formula  space group  functional  lowest zone-center optical phonon frequency (negative if imaginary) [cm⁻¹]
Co1 In1 Mn1 Ni1  F-43m  GGA-PBEsol  201.2